Calculated properties

Compound, Symmetry, Case, Method, Remark, Result
polar orthorhombic Hf₀.₅Zr₀.₅O₂ (space group 29) with cation-site In at 18.8% and compensating O vacancies on 4.69% of the O sublattice, -, "stress-free, one Hf₁₃Zr₁₃In₆O₆₁ SQS, most favourable unconstrained ferroelectric reversal path identified in a cell of 32 f.u.", r2SCAN+rVV10, not checked against measurements; the polar phase is strongly distorted; a more distorted form of the stress-free polar phase is lower; its saddle is one of uniform reversal, barrier height for polarization switching 39.9 meV per formula unit
amorphous SiO2 with 4.1 OH per nm², -, "C atom (bonded to 3 H and Al; C-Al 1.96 Å; one of 2 alike) of intact adsorbed AlMe3, coverage 0.69 per nm²", r2SCAN ΔSCF on r2SCAN+rVV10 geometries, "its lab check passed, but had no case like this; one small patch, and a learned potential made the glass; the surface is metastable, as it has a lower form; at best metastable, as a reacted form is lower", binding energy E_b of the carbon 1s level with respect to the vacuum level of the surface without adsorbates (calibrated to one measured line) 288.09 eV
cobalt(10-10) surface, P6₃/mmc, "slab thickness 17.0 Å, relaxed 1×1 surface cell, interlayer spacing at the cut 1.42 Å, Co at a depth of 0.62 Å from the outermost atom", DFT-PBEsol, -, outward relaxation relative to the bulk-terminated position 0.01 Å; in-plane displacement from the bulk position 0.00 Å; q_Bader -0.03 e; minimum Co-Co distance 2.414 Å; magnetic moment on the atom 1.69 μ_B
tetragonal polymorph of ZrO₂ (P42/nmc), -, "pinned to the (111) surface mesh of the polar phase at +2% biaxial strain, own lowest-energy film orientation", DFT-PBEsol, not checked against measurements, mean high-frequency relative permittivity 5.53
WO₂(C₄H₃O₆)(OH)(H₂O)²⁻ (aq), -, "distorted octahedral, singlet, ligand bound by 1 alcohol O and 1 carboxyl O, protonated at alcohol O; ligand, in any protonation state: L-tartrate", B3LYP-D4/C-PCM with no outer waters, -, largest harmonic wavenumber 3796 cm-1
interstitial H at the (103)[010] symmetric tilt grain boundary in C11b WSi2, -, one solute atom per 1.00 nm², DFT-r2SCAN, not checked against measurements, "ΔE_seg for the preferred segregation site, vs an interstitial site in bulk WSi₂ (<0 = bound) -0.13 eV"
gaseous AsI2, -, name: arsenic diiodide, ωB97M-V//ωB97X-D3(BJ), -, arsenic 4p content of the orbital vacated by vertical electron removal 67 %; iodine 5p content of the orbital vacated by vertical electron removal 32 %; √⟨r²⟩ of the orbital emptied upon vertical ionization 2.0 Å
"amorphous Si3N4 with 4.3 NH2 and 4.3 NH per nm², carrying the product of Mo(C6H6)2 → Mo(C6H6)* + C6H6", -, "reaction Mo(C6H6)* + H2 → MoH(C6H6)* + H* (with that H on an atom that held the fragment, with further changes of bonds), 1.16 nm² cell", rev-vdW-DF2//r2SCAN+rVV10, not checked against measurements; a lower path may exist; includes a rearrangement of the surface; its edge-sharing tetrahedra may be unusually reactive; one patch of a glass that a learned potential made; the adsorbed molecule has a nearly broken bond; the precursor's own reaction is doubtful; the slab has a lower form, surface reaction barrier starting from the adsorbed state 1.29 eV
reaction HCl* → Cl* + H* on Si-terminated tetragonal MoSi2(112) precovered with 3.2 CH per nm², -, simulation cell of 1.24 nm² in the surface plane, RPBE//rev-vdW-DF2, any barrier to entering the layer is left out, apparent activation energy relative to the gas-phase reactant 0.08 eV
N-substituted O site in an a-Al₂O₃ layer stack contacted by TaN(001) electrodes, -, "2.1 Å from the outermost atomic plane of the electrode at interface 1, coordinated by 2 Al and 1 Ta, 8.0×10¹³ cm⁻²", DFT-PBEsol, one site in one model; only its sign was checked against measurements, Δφ_bn (positive if EWF rises) 0.26 eV
F⁺ fragment ion production via e⁻ + TiFCl₃ → TiCl₃ + F⁺ + 2e⁻ in the gas phase, -, -, PBE0-D3(BJ)//ωB97X-D3(BJ), not checked against measurements, thermochemical onset at 0 K 22.75 eV
gas-phase reaction MoF6 + cyclo[NHSiH2NHSiH2] → Mo(cyclo[NSiH2NHSiH2])F5 + HF, -, second reactant: a molecular model of a silazane ring of two Si; surface modeled: silicon nitride, ωB97M-V//ωB97X-D3(BJ), -, Eckart tunnelling correction κ for the highest-energy TS at 100 °C 1.1; Eckart tunnelling correction κ for the highest-energy TS at 200 °C 1.1; Eckart tunnelling correction κ for the highest-energy TS at 300 °C 1; Eckart tunnelling correction κ for the highest-energy TS at 400 °C 1
gaseous InMe(hfac), -, name: (hexafluoroacetylacetonato)(methyl)indium, ωB97X-D3(BJ), -, distance from central In to ligand C 2.176 Å; distance from central In to ligand O 2.221 Å; θ_C-In-O 103 °; oxygen–indium–oxygen angle 81 °
an isolated pair of neutral Pd and W atoms, -, "lowest electronic state found, relative to the separate atoms", scalar-relativistic LDA, "not checked against measurements; lacks spin-orbit coupling, which matters here", interaction potential at an internuclear distance of 1.1 Å 141.3 eV; interaction potential at an internuclear distance of 1.2 Å 85.70 eV; interaction potential at an internuclear distance of 1.3 Å 51.41 eV; interaction potential at an internuclear distance of 1.4 Å 30.00 eV; interaction potential at an internuclear distance of 1.5 Å 16.78 eV; interaction potential at an internuclear distance of 1.6 Å 8.689 eV
Si-terminated bare CoSi₂(111) surface (outermost trilayer Si-Co-Si), -, "Si atom (in H7NSi3; bonded to 2 H and N, and to Co of the surface; one of 2 alike) of reacted trisilylamine (split into H7NSi3 (on Co and Si), H (on Co) and H (on Co and Si)), at a coverage of 0.91/nm²", PBEsol ΔSCF on r2SCAN+rVV10 geometries, "its lab check passed, but had no case like this; other products may be lower", Fermi-referenced Si 2p3/2 XPS binding energy calibrated to a single measured peak 100.39 eV; binding energy offset of the silicon 2p3/2 photoemission peak from the substrate's own peak 0.81 eV
a 3-atom Au cluster on Mo(110), -, "lowest form found, unreacted with the surface", DFT-PBEsol, the same calculation in r2SCAN+rVV10 missed its lab check, E_b/n relative to isolated adatoms (positive = attractive) 0.08 eV; detachment energy of one atom to an isolated adatom 0.15 eV; formation energy per atom with respect to bulk metal -0.42 eV; average energy per atom needed to remove all atoms of the cluster from the surface to vacuum as free atoms 4.15 eV
vacuum-separated Hf₀.₅Zr₀.₅O₂ (011) slab containing 7 cation layers and constructed from the monoclinic structure (space group P21/c), -, "alternately stacked hafnium and zirconium planes, uncoated", PBEsol on r2SCAN+rVV10 geometries, not checked against measurements, surface energy per unit area (mean of both faces) 1.70 J m⁻²; energy difference E − E_m (m: bulk monoclinic P21/c phase) 569.9 meV per cation; absolute vacuum-level difference between the two surfaces 0.38 eV
reaction 2 Rh(CH2CHCH2)(CO)2(g) + 5 Al(CH3)3(g) → Rh2Al5(s) + 21/2 C2H2(g) + 4 CO(g) + 17 H2(g), -, -, RPBE//rev-vdW-DF2, "this method missed its lab check, putting depositions too far uphill", "reaction energy (electronic) 27.44 eV; free energy of reaction, ΔG_r, at 200 °C and a partial pressure of 1 bar for each gas 9.94 eV; free energy of reaction, ΔG_r, at 300 °C and a partial pressure of 1 bar for each gas 7.05 eV; free energy of reaction, ΔG_r, at 400 °C and a partial pressure of 1 bar for each gas 4.13 eV"
isolated neutral Pd–Hf diatomic system, -, "lowest electronic state found, relative to the separated-atom limit", scalar-relativistic PBE0, not checked against measurements, interaction potential at an internuclear distance of 0.8 Å 636.6 eV; interaction potential at an internuclear distance of 0.9 Å 374.0 eV; interaction potential at an internuclear distance of 1 Å 224.1 eV
D019 MoRh3, P63/mmc, "(11-20) top surface, current along [0001], single crystal with fully diffuse surfaces", r2SCAN + a Boltzmann size-effect model, not checked against measurements; its bulk resistivity comes from a calculation that missed its lab check, electrical resistivity as a 5 nm thin film at 295 K 25.3 μΩ-cm; electrical resistivity as a 10 nm thin film at 295 K 22.5 μΩ-cm; electrical resistivity as a 20 nm thin film at 295 K 20.9 μΩ-cm
Rh(111) with an adatom, -, "added Rh atom (originally bonded to 3 Rh) carrying 2 Cl and 1 PMe3, 1.55 nm² cell", r2SCAN+rVV10, a state may be metastable; its electronic state is in doubt; r2SCAN+rVV10's magnetism here may be an artefact, "Bader atomic charge of Rh 0.26 e; total ligand charge from Bader analysis -0.47 e; outward displacement Δz of the rhodium atom 0.41 Å; minimum Rh-surface bond length 2.55 Å; remaining surface coordination of the Rh atom, ligands excluded 2"
Si-for-W substitution at the CSL interface of tetragonal WSi₂(110) and WC-type TaN(0001) (Ta-terminated), -, "TaN strained 3.1% and 2.3% to fit a 4:9 surface-cell match at 0.2°, antisite density one per 0.71 nm²", DFT-PBEsol, "the same calculation in r2SCAN missed its lab check; an idealized interface, with no sites tried inside the TaN; the conductor would break within itself first", "antisite-induced change in W_sep per atom, Rice–Wang thermodynamic model, antisite on the TaN fracture surface (negative if embrittling) -0.92 eV"
non-crystalline In–Ga–Zn oxide with [In]:[Ga]:[Zn] = 1:4:1, -, "Zn atom (neighbours O at 1.97, 2.00, 2.01 and 2.02 Å; nearest metal Zn at 3.04 Å), defect-free, melt-quenched sample 2", HSE06 ΔSCF on r2SCAN geometries, not checked against measurements; a learned potential made the glass, Zn 2p binding energy relative to the average for zinc in the defect-free film 0.03 eV
diamond cubic Si, Fd-3m, "interstitial As, charge 0, spin 1/2, about Cs symmetry, nucleus: Si with 4 Si at 2.36 Å, 5.29 Å from the atom with the most spin, mean of 2 alike", DD-PBE0 on HSE06 geometries, -, spin-up minus spin-down electron count in the atom's Voronoi cell 0.009 electrons
"GaCl₃ adsorbate on dimerized Si₀.₅Ge₀.₅(100), 2×1 reconstruction, every dimer atom carrying exactly one H", -, "undissociated, 0.82 molecules/nm²", r2SCAN+rVV10, "one random arrangement of the alloy; at best metastable, as a reacted form is lower in r2SCAN+rVV10", "shortest interfacial Ga-H bond, adsorbate Ga to substrate H 1.78 Å; largest change in Ga-Cl bond length on adsorption 0.048 Å"
gaseous Si(NMe2)3(NC4H8), -, NC4H8: pyrrolidino, PBE0-D3(BJ), -, min. d(Si-N) (central atom–ligand) 1.714 Å; maximum Si-N distance between the central atom and its ligands 1.719 Å; IAO partial charge of the central Si atom 1.49 e; Bader charge of the central Si atom 3.16 e
unsupported (100) nanosheet comprising 8 cationic layers of t-HfO₂ (P42/nmc), -, "indices for (a, b, c) = (3.6, 3.6, 5.2) Å, 1 H₂O(ads) per 37 Å² on each side", r2SCAN+rVV10, not checked against measurements; it may have no barrier to the lower form; sensitive to the arrangement of H; only metastable, "effective coordination number CN_eff for cation plane 1, starting from the termination with the higher vacuum level 5.7; effective coordination number CN_eff for cation plane 2, starting from the termination with the higher vacuum level 6.3; effective coordination number CN_eff for cation plane 3, starting from the termination with the higher vacuum level 7.1; effective coordination number CN_eff for cation plane 4, starting from the termination with the higher vacuum level 6.8; effective coordination number CN_eff for cation plane 5, starting from the termination with the higher vacuum level 6.8; effective coordination number CN_eff for cation plane 6, starting from the termination with the higher vacuum level 6.5"
c-[C(CHCH₂)CHCHCHCHCH]* + O* → c-[C(CHCH)CHCHCHCHCH]* + OH* on Ru(0001), -, -, harmonic transition-state theory on optB88-vdW//rev-vdW-DF2, the same calculation in rev-vdW-DF2 missed its lab check on barriers, "log10 of the forward rate constant in s⁻¹ at 200 °C, per site at unit coverages -2.3; log10 of the forward rate constant in s⁻¹ at 300 °C, per site at unit coverages 0.4; log10 of the forward rate constant in s⁻¹ at 400 °C, per site at unit coverages 2.3; log10(k_rev/s⁻¹) at 300 °C, per site at unit coverages 4.5"
second transition state in the aqueous oxidation of the Si-H bond of SiHF2-H by peracetic acid, -, "3 further explicit waters, etchant at 1 mol/L, multistep oxidation; at this point: H-O forms, Si-H breaks, O-O breaks and H transfer", B3LYP-D4/C-PCM, -, distance between the central Si and the leaving H 1.577 Å; magnitude of the unstable-mode frequency 584 cm-1
ditantalum nitride, P-3m1, "randomly distributed Ta vacancies, 6.1 defects per 100 lattice sites, i.e. 9% of the Ta sublattice, static lattice, directionally averaged", r2SCAN + Kubo-Greenwood on PBEsol geometries, not checked against measurements, residual electrical resistivity 123 μΩ-cm; ρ_res/c (c = defect concentration) 20 μΩ cm per % of sites
tungsten, Im-3m, "O at a vacancy trap site, vacancies in thermal equilibrium, O₂ partial pressure of 1 bar, neglecting compound formation", PBEsol on rescaled r2SCAN geometries, not checked against measurements, common logarithm of the equilibrium O-to-host atom ratio in solid solution at 100 °C -16.2; common logarithm of the equilibrium O-to-host atom ratio in solid solution at 400 °C -10.6; common logarithm of the equilibrium O-to-host atom ratio in solid solution at 800 °C -8.0
polar orthorhombic (space group No. 29) Hf₀.₅Zr₀.₅O₂ with Si on 3.12% of cation sites and uncompensated V_O on 3.12% of the O sublattice, -, "relaxed lattice parameters and positions (zero stress), one Zr₁₆Hf₁₅SiO₆₂ SQS, no configurational averaging", DFT (LDA), not checked against measurements, "tr(ε^S)/3 (static, relative) 24.1; mean high-frequency relative permittivity 5.82; clamped static relative permittivity along a (long axis) 21.1; constant-strain static dielectric constant, b-axis component 26.4; static dielectric constant parallel to the polarization axis c at constant strain 24.8"